{"compound": "ordered Cd₀.₂₅Zn₀.₇₅Te", "space_group": "P4̄3m", "method": "r2SCAN+rVV10", "energy above hull [meV/atom]": 11, "cohesive energy [eV/atom]": 2.57, "density [g/cm³]": 5.73, "formation energy with spin-orbit coupling [eV/atom]": -0.510}
{"compound": "V2MoO8", "space_group": "Cmm2", "method": "r2SCAN+rVV10", "nearest neighbours (V–O) [Å]": 1.58, "nearest neighbours (Mo–O) [Å]": 1.70}
{"compound": "Ti₂Pt₂GaSb", "space_group": "I4̄2d", "system": "(101) surface plane, Pt-terminated, with TiSb, Pt and TiGa beneath, from the bulk band edges", "method": "r²SCAN", "ionization energy [eV]": 4.7}
{"compound": "Mg₂ZnO₃", "space_group": "P3̄m1", "system": "V(Zn) center, defect formation energy minimized over growth conditions", "method": "r2SCAN with HSE06 band edges", "formation energy with Fermi level in mid gap [eV]": 0.74}
{"compound": "LiBiF4", "space_group": "I41/a", "system": "(001) surface, ending in 2 F over LiBi", "method": "r²SCAN", "filled surface states above valence top [eV]": 0.31, "tensile surface stress averaged over directions [N/m]": 0.6}
{"compound": "Rb₂SeI₂Cl₄", "space_group": "I4/m", "system": "self-localized electron", "method": "r2SCAN+rVV10", "trapping energy [eV]": 0.26, "level below conduction band [eV]": 1.27, "distortion energy [eV]": 1.01}
{"compound": "barium tetragermanate", "space_group": "P321", "system": "V(Ge) center, 6g (0.15, 0.66, 0.59)", "method": "HSE06", "transition level above valence band (-2/-4) [eV]": 3.39, "transition level below conduction band (-2/-4) [eV]": 1.80}
{"compound": "ordered Ga₀.₂₅Al₀.₇₅P", "space_group": "P4̄3m", "system": "neutral V(P) center, P-rich", "method": "r²SCAN", "formation energy [eV]": 4.5}
{"compound": "diamond cubic silicon", "system": "In(Si)–N(Si) complex", "method": "HSE06", "remark": "shallow levels aren't counted", "only stable charge [e]": 0}
{"compound": "hexagonal beryllium nitride", "system": "(112̄0) surface plane, Be₃N₂-terminated, with Be₃N₂ beneath", "method": "r²SCAN", "empty surface states below conduction bottom [eV]": 0.29, "tensile surface stress averaged over directions [N/m]": 1.6}
{"compound": "BaAs₂O₆", "space_group": "C2/c", "system": "V(O) center, Wyckoff position 8f (0.18, 0.38, 0.04), at the chemical potential limit most favorable to the defect", "method": "r2SCAN with HSE06 band edges", "remark": "further charges may be stable", "formation energy with Fermi level in mid gap [eV]": 1.53}
{"compound": "ordered Cd₀.₂₅Zn₀.₇₅Se", "space_group": "P4̄m2", "system": "F(Se) center, 2g site at (0, 0.5, 0.14), under growth conditions most favorable to the defect", "method": "r2SCAN+rVV10 with HSE06 band edges", "remark": "further charges may be stable", "formation energy with Fermi level in mid gap [eV]": 1.15}